DFT results

[r2SCAN] LiAg3Bi4Zr2O8Se4 (C222): mean distance from Ag to its 8 nearest neighbours = 2.714 Å